Calculated properties

| crystal | system | method | remark | minimum Ni-O distance from the solute [angstrom] | minimum Ni-Al distance from the solute [angstrom] | minimum Ni-Ru distance from the solute [angstrom] | minimum Ni-Si distance from the solute [angstrom] | Bader charge of solute Ni [e] | Hirshfeld magnetic moment on the Ni solute atom [Bohr magnetons] |
|---|---|---|---|---|---|---|---|---|---|
| Ni substituting for Ru at the metastable form of the coincidence interface of RuAl(110) with O-terminated α-quartz SiO2(0001) | most stable site, one solute atom per 1.26 nm², matched at 10:6 surface cells, rotated by 0°, SiO2 strained by 1.1% and -1% | r2SCAN | an idealized interface, with no sites tried inside the SiO2; the partner has distorted; the clean interface may be only metastable; the host has moments that may be an artifact; the interface was relaxed in a higher electronic state | 2.06 | 2.49 | 2.51 | 2.71 | 0.19 | 1.07 |